DFT-r2SCAN gives LaAs2P3 (P21/m) a ratio of bulk modulus to shear modulus of 1.62, a longitudinal acoustic velocity of 4.27 km/s, a shear sound velocity of 2.48 km/s, an average speed of sound of 2.76 km/s, a θ_Debye of 291 K and a κL,min of 0.65 W m⁻¹ K⁻¹.
DFT-r2SCAN gives orthorhombic Pd1 Sr1 Zn2 (Cmcm, #63) (remark: metallic, and in good metals electrons carry most of the heat) a ratio of bulk modulus to shear modulus of 2.50, a longitudinal acoustic velocity of 3.37 km/s, a shear sound velocity of 1.72 km/s, an average speed of sound of 1.93 km/s, a θ_Debye of 206 K and a κL,min of 0.49 W m⁻¹ K⁻¹.
DFT-r2SCAN gives monoclinic Cu1 Pd2 Te4 (C2/m, #12) (remark: metallic, and in good metals electrons carry most of the heat) a ratio of bulk modulus to shear modulus of 3.09, a longitudinal acoustic velocity of 3.55 km/s, a shear sound velocity of 1.69 km/s, an average speed of sound of 1.90 km/s, a θ_Debye of 199 K and a κL,min of 0.48 W m⁻¹ K⁻¹.
DFT-r2SCAN gives tetragonal Ag1 Ba2 Ge3 Pd4 (P-4m2, #115) (remark: metallic, and in good metals electrons carry most of the heat) a ratio of bulk modulus to shear modulus of 4.08, a longitudinal acoustic velocity of 3.74 km/s, a shear sound velocity of 1.61 km/s, an average speed of sound of 1.82 km/s, a θ_Debye of 195 K and a κL,min of 0.50 W m⁻¹ K⁻¹.